When MoO2Cl2 adsorbed on a full inhibitor layer of aniline (bound by aniline → C6H6N* + ½ H2; 3.9 per nm²), less one molecule per cell, on distorted cubic TaN(100), bare (slab cell with a surface area of 1.54 nm²) is calculated with r2SCAN+rVV10 (remark: its electronic state is in doubt; the ideal slab's distortion is peculiar to this cell), the shortest distance from the molecule's Cl to the surface's Ta is 2.44 Å, the shortest distance from the molecule's O to the surface's Ta is 1.80 Å, the height of the precursor's Mo above the undisturbed layer's top heavy atom is -2.9 Å and the net Bader charge of the adsorbed molecule is -1.96 e.